DFT (PBEsol) run on HfW2 (P63/mmc, hexagonal), Re atom occupying a W lattice site (6-fold site), 1 out of 24 finished: substitution energy = -0.6 eV
DFT (r2SCAN) run on CdMg2S2Se (Cm, monoclinic) finished: bulk modulus = 57 GPa
hybrid DFT (HSE06) run on Pb2GeTe3 (C2/m, monoclinic) finished: calculated bandgap = 0.8 eV
DFT (PBEsol) run on Al6P5Sb (C2) finished: calculated widest band gap in the vicinity of the Fermi level = 0.991 eV, calculated occupied-unoccupied gap = 0.991 eV
mTASK run on Rb4PtAsP (C2/m) finished: electronic DOS in a window of about ±0.4 eV centered on the Fermi energy = 0.775 states/eV per atom
DFT (r2SCAN) run on Mg2Zn2S3Te (P3m1, trigonal), neutral F in an interstitial position, 32-site supercell, all Δμ = 0 relative to the elemental phases finished: E_f = -4.0 eV
PET-OMat-S (machine-learned potential) run on orthorhombic indium monosulfide, Re atom occupying an In lattice site, 1 out of 16 finished: substitution energy = 2.8 eV
hybrid DFT (HSE06) run on SrLaTeSe (R3m, rhombohedral), neutral Se-on-Te antisite, 28-site supercell, all Δμ = 0 relative to the elemental phases (remark: doubtful: it includes the strain energy of another functional's geometry) finished: E_f = -0.6 eV
vdW-DF-cx run on PdNiCu(110) surface (I4mm, tetragonal), 5.6 Å thick finished: workfunction = 4.8 eV
DFT (PBEsol) run on antimony oxysulfide (Cmc21, orthorhombic) finished: length of lattice vector a = 3.807 Å, lattice parameter b = 15.39 Å, lattice constant c = 7.067 Å, density ρ = 5.191 g/cm^3, average nearest-neighbor distance = 2.341 Å, separation of the closest pair of atoms = 2.123 Å; vs observed: Sb2OS2 (kermesite, P-1): density = 4.68 g/cm³
hybrid DFT (HSE06) run on Nb3In (Pm-3n), Ga substituting for In, 1 in 8 finished: substitution energy = -0.8 eV
SG4 run on Ca2MgAu(110) surface (P4/mmm, tetragonal), 10.2 Å thick (remark: doubtful: it includes the strain energy of another functional's geometry) finished: surface energy = 0.7 J/m²
DFT-LDA run on WTi2VC4 (R-3m, rhombohedral) finished: electronic DOS in a window of about ±0.4 eV centered on the Fermi energy = 0.380 states/eV per atom
PET-OMAD-S (machine-learned potential) run on Cd3Pb5Sn2Se4Te6 (C2, monoclinic) (remark: doubtful: the cell and its end members may not have kept one structure) finished: enthalpy of mixing ΔH_mix from the Imm2 end members Pb4SnSe2Te3 and Cd4SnSe2Te3 = 12.98 meV atom⁻¹
DFT (r2SCAN) run on Ti3CuAl2 (P2/m, monoclinic), Ni atom occupying a Cu lattice site, 1 out of 4 finished: substitution energy = -0.3 eV
v2-sregTM run on SrHg3(0001) surface (P63/mmc, hexagonal), 10.2 Å thick (remark: doubtful) finished: electronic DOS in a window of about ±0.2 eV centered on the Fermi energy = 0.588 states/eV per atom